Simulation summary

Crystal & Symmetry & Theory & Mean density of states in a window of roughly ±0.4 eV centred on E$_{F}$ [states/eV per atom] \\
\hline
W$_{3}$NbS$_{8}$ & #25 & r2SCAN+D3(BJ) & 0.212 \\